DFT results

gas-phase reaction MoOBr4 → MoBr4 + O | a collision-limit estimate on ωB97M(2)//PBE0-D3(BJ) with Lindemann falloff (remark: not checked against measurements) | decadic logarithm of the maximum rate coefficient in s⁻¹ at 300 °C in 100 Pa of N2: -26.0
[Co(N2H4)(H2O)5]2+ (solvent: water), octahedral, quartet, ligand bound by 1 amine N; ligand, in any protonation state: hydrazine | ωB97M-V/SMD//B3LYP-D4 with no outer waters | E_HOMO: -9.931 eV | LUMO energy (may be a diffuse state): 0.427 eV | continuum solvation energy: -877.5 kJ mol⁻¹ | dipole moment relative to the centre of mass: 3.43 D
EtOH adsorbed on amorphous SiO2 with 2.1 OSiMe3 and 2.1 OH per nm², coverage 0.69 per nm², intact | ωB97M-V//r2SCAN+rVV10 (remark: not checked against measurements; distant slab atoms move, so it may depend on the cell's size; one small patch, and a learned potential made the glass; the surface is metastable, as it has a lower form) | E_ads (negative for stable adsorption): -0.83 eV
one added water molecule (whole or as two hydroxyls) in amorphous In-Ga oxide (In:Ga = 3:1), at a site beside a void where it rests at charge 0 as two hydroxyls, with O bonded to In at 2.08 Å, In at 2.18 Å, and O bonded to Ga at 2.02 Å, In at 2.11 Å, Fermi level at the conduction band minimum, against water vapour | HSE06 (relaxed in HSE06) (remark: a learned potential made the glass; not checked against measurements, and a related check on crystals missed; without dispersion; one site in one model) | formation energy of the defect in the 0 charge state: -0.55 eV
low-density amorphous InGaZnO4 (5.53 g/cm³), O atom (bonded to 2 Ga and 1 Zn; 3.93 Å from the defect) at an O vacancy (charge +2; the missing O was bonded to 3 Ga and 1 Zn; nearest metals Ga at 2.1 Å, Zn at 2.3 Å, Ga at 2.4 Å, Ga at 2.4 Å and Ga at 3.1 Å) | LAK on r2SCAN geometries (remark: such values missed their lab check; a learned potential made the glass) | nuclear quadrupole coupling constant C_Q of ¹⁷O: 4.99 MHz
MoO2Cl2 adsorbed on bare monoclinic HfO2(001), coverage 0.95 per nm², reacted: split into MoO2Cl (on Hf and O) and Cl (on Hf), 1 Mo-Cl bond opened | HSE06-D3//r2SCAN+rVV10 (remark: not checked against measurements; the surface is metastable, as it has a lower form; other products may be lower) | adsorption energy of the reacted state relative to the gas-phase molecule (negative if exothermic): -4.52 eV
c-silicon, defect pair of Al on a lattice site and Fe in an interstitial position, charge +1, spin 2, about Cs symmetry, nucleus: Si with 4 Si at 2.34 to 2.41 Å and 1 Fe at 2.47 Å, 2.47 Å from the atom with the most spin, mean of 2 alike | HSE06 (remark: the isotropic part lacks core polarization) | smallest-magnitude principal value of the ²⁹Si hyperfine tensor: 1.33 MHz | ²⁹Si principal hyperfine coupling constant (intermediate in magnitude): 3.07 MHz | ²⁹Si A-tensor eigenvalue of greatest magnitude: 5.20 MHz
Ta5Ge3B (space group P63/mcm), r2SCAN structure | PBEsol + Boltzmann transport with a constant mean free path (remark: the same calculation in r2SCAN missed its lab check) | single-band carrier concentration at 295 K from the absolute value of the mean R_H: 6.06 ×10²² cm⁻³ | 295 K Hall mobility per nm of MFP: 0.638 cm2/V·s
the reaction Al(N(CH3)2)* + H* → Al* + HN(CH3)2* on Al-terminated Al3Ta(110) | optB88-vdW//rev-vdW-DF2 (remark: this method puts whole depositions too far uphill) | reaction energy with each species adsorbed separately: -0.27 eV
gas-phase ion-pair formation e⁻ + Se(OEt)2 → Se(OEt)⁻ + OEt⁺ (rearranged) + e⁻ | CCSD(T)//ωB97X-D3(BJ) (remark: not checked against measurements) | E_th (thermochemical, 0 K): 6.96 eV
hydroxylated α-Al2O3(0001), with 15.3 bridging OH per nm², C atom (in C2H6In; bonded to 3 H and In; one of 2 alike) of the adsorbed product of the step O-H* + InMe3 → O-InMe2* + CH4, coverage 0.73 per nm² | HSE06 ΔSCF on r2SCAN+rVV10 geometries (remark: not checked against measurements; the product may have lower forms) | C 1s BE shift relative to C coordinated to 3 H and one In in trimethylindium (TMI) vapor: -1.17 eV
wurtzite AlN with Ca on 8.33% of the cation sites and Ti on 8.33% of the cation sites, (0001) film at +1% biaxial strain, one quasi-random Al40Ca4Ti4N48 cell | r2SCAN+rVV10 (remark: this method missed its lab check) | ε_∞,⊥: 4.74 | high-frequency dielectric constant parallel to the c axis: 5.01
indium nitride (space group P63mc), C_In at the (10-10) IDB* inversion domain boundary, charge +1 | PBEsol on r2SCAN geometries (remark: not checked against measurements) | ΔE_seg (site adjacent to the fault plane, nearest position, negative = segregation favored): -0.215 eV
gaseous B2(OH)4⁺, doublet, cation of: tetrahydroxydiboron | ωB97X-D3(BJ) (remark: the ion is at best metastable) | Hirshfeld q_min(OH): 0.05 e | most positive Hirshfeld fragment charge of any OH unit: 0.06 e | Hirshfeld atomic charge of each B: 0.39 e | lowest spin population on any one OH group from Hirshfeld analysis: 0.07 | maximum Hirshfeld spin on an individual OH fragment: 0.13 | per-atom B Hirshfeld spin population: 0.30
the transition state of the gas-phase silylation Si(CH3)3(N(CH3)2) + Si2H6 → CH3N(CH3)Si(CH3)2SiH3 + SiH3CH3, singlet path | ωB97X-D3(BJ) | Si-C distance (breaking bond): 2.19 Å | MBO of the breaking Si–C bond: 0.49 | breaking Si–Si bond length: 2.59 Å | Mayer bond index of the cleaving Si–Si bond: 0.56 | d(Si–Si) of the forming bond: 2.88 Å | Mayer bond order of the forming Si-Si bond: 0.36
NH2/NH-terminated amorphous Si3N4 (4.3 NH2/nm², 4.3 NH/nm²), reaction N-H* + MoF6 → N-MoF5* + HF at a full inhibitor layer of acetic acid (bound by AcOH + NH2* → C2H3O2* + NH3; 4.3 per nm²), 1.16 nm² cell | HSE06-D3(BJ)//r2SCAN+rVV10 (remark: not checked against measurements; its edge-sharing tetrahedra may be unusually reactive; its electronic state is in doubt; one patch of a glass that a learned potential made; the slab has a lower form) | activation energy E_a referenced to the adsorbed state: 0.99 eV
gas-phase reaction Al(CH3CH(CH3)O)Cl2 → AlHCl2 + CH3C(CH3)O | ωB97M(2)//PBE0-D3(BJ) (remark: not checked against measurements) | molar reaction enthalpy at 298 K: 175.2 kJ mol⁻¹
tantalum nitride (space group P-6m2), O at a vacancy trap on the Ta sublattice, O next to 2 Ta and 4 N | r2SCAN | minimum O-Ta distance: 1.87 Å | minimum O-N distance: 2.34 Å | off-center displacement of O from the vacancy at the nearest ideal Ta site: 1.37 Å
pristine (100) surface of TiN, reaction Mo(NtBu)2(NMe2)2 → Mo(NtBu)2(NMe2)* + NMe2* (Mo(NtBu)2(NMe2)2 = bis(tert-butylimido)bis(dimethylamido)molybdenum) at a full inhibitor layer of butanal (bound by butanal → C4H7O* + ½ H2; 5.6 per nm²), less one molecule per cell,, 1.78 nm² cell | r2SCAN+rVV10 (remark: not checked against measurements; a product has no bond to the surface, and might desorb) | energy of the adsorbed products relative to the separated reactants: 0.19 eV
the gas-phase dissociative electron attachment e⁻ + Et2O → CH3CHOCH2CH3⁻ + H, parent molecule: diethyl ether | r2SCAN-D4//ωB97X-D3(BJ) (remark: not checked against measurements) | E_th (thermochemical, 0 K): 4.14 eV
MoOF4* on O-precovered Mo(110), 8.0 O nm⁻², 1.12 nm² cell | r2SCAN+rVV10//rev-vdW-DF2 (remark: the same calculation in rev-vdW-DF2 missed its lab check on clean surfaces; the layer rearranges into a higher form than its reference, and a lower one may exist; it may split as it lands) | adsorption energy penalty vs. the clean surface (positive = weaker binding): 1.33 eV
Si–Si bond breaking by F⁻ attack on SiH2(OH)-SiH3 in water (cluster model for Si), 3 further explicit waters, etchant at 1 mol/L, associative path | PBE0-D3(BJ)/SMD//B3LYP-D4 (remark: this method missed its lab check; the change with temperature is unreliable) | decadic logarithm of the Eyring–Polanyi rate per bond in s⁻¹ at 80 °C with etchant at 1 mol dm⁻³: 3.6
gaseous TiF3(NH2)⁻, doublet, anion of: amidotrifluorotitanium | ωB97X-D3(BJ) | maximum Hirshfeld N_α − N_β on one F atom: 0.03 | Hirshfeld N_α − N_β for the amido ligand: 0.04
AlH2(acac)* on Al–Co-terminated CoAl(110), acac: acetylacetonate | rev-vdW-DF2 (remark: some starts fell apart, so it may be short-lived) | largest Al-H bond length inside the adsorbate: 1.99 Å
an N dangling bond (backed by two Si and one Ga) near the interface of Si3N4 on the polar faces of Al0.25Ga0.75N, 1.1 Å into the amorphous Si3N4 from interface 1, the metal face, (0001), of Al0.25Ga0.75N against Si3N4 | r2SCAN (remark: one site in one model; shallow levels aren't counted) | preferred charge state in the p-type limit (Fermi level at the Al0.25Ga0.75N VBM): 1 e | q(E_F = E_CBM), Al0.25Ga0.75N: -1 e
wurtzite-structure GaN with 41.7% of its cation sites occupied by Sc, (0001) film at +2% biaxial strain, one quasi-random Ga28Sc20N48 cell | HSE06 on r2SCAN+rVV10 geometries (remark: this method missed its lab check) | calculated bandgap energy (counting any defect levels): 3.47 eV
hexagonal gallium nitride, defect pair of a Fe atom occupying a Ga lattice site and a N monovacancy, charge 0, spin 2, about Cs symmetry, nucleus: Ga with 4 N at 1.92 to 1.96 Å, 3.16 Å from the atom with the most spin, mean of 4 alike | HSE06 | ⁶⁹Ga quadrupolar coupling constant C_Q: -8.00 MHz | asymmetry parameter η: 0.78 | integrated spin magnetization in the atom's Voronoi volume: 0.008 electrons | spin-up minus spin-down s occupation in the atom's PAW sphere: 0.002 electrons | atomic p spin population ρ_p (PAW sphere): 0.003 electrons | N_d↑ − N_d↓ in the atom's PAW sphere: 0.003 electrons
electron-attachment-induced cleavage of vapor-phase AsOBr2 into neutral AsBr2 and the atomic oxygen anion | ωB97M-V//ωB97X-D3(BJ) (remark: not checked against measurements) | E_th (thermochemical, 0 K): 1.79 eV
bare W(110) surface, inhibitor layer of hexanethiol (bound by HexSH → C6H13S* + ½ H2), 1.48 nm² cell | r2SCAN+rVV10 (remark: this method missed its lab check on layers' densities and losses) | ΔE_rxn per added molecule, 4 → 4.7 nm⁻²: -2.47 eV | ΔE_rxn per added molecule, 4.7 → 5.4 nm⁻²: -1.98 eV | ΔE_rxn per added molecule, 5.4 → 6.1 nm⁻²: -2.25 eV | ΔE_rxn per added molecule, 6.1 → 6.7 nm⁻²: 0.23 eV
rhombohedral potassium niobate (space group R3m) | G0W0@PBEsol on r2SCAN+rVV10 geometries (remark: not checked against measurements; one mode may be slightly unstable) | calculated bandgap energy: 3.87 eV
hexagonal lanthana, Si atom occupying an O lattice site, on the 2d site with 4 La + 3 O neighbours at a mean 2.60 Å | DD-RSH-CAM (remark: r2SCAN misplaces the host's 4f levels; the host's gap may be too wide) | (4+/0) level relative to the valence band maximum: 4.49 eV | (4+/0) level's depth below the conduction band minimum: 1.80 eV | (0/2-) level relative to the valence band maximum: 4.62 eV | (0/2-) level's depth below the conduction band minimum: 1.66 eV
N-doped 3C-SiC (F-43m) with 3.12% of the C sites substituted (1.5×10²¹ cm⁻³), periodic array of neutral dopants, at the undoped r2SCAN lattice, no spin-orbit coupling | r2SCAN (remark: not checked against measurements) | Fermi level position with respect to the conduction band edge (E_F − E_c): 0.626 eV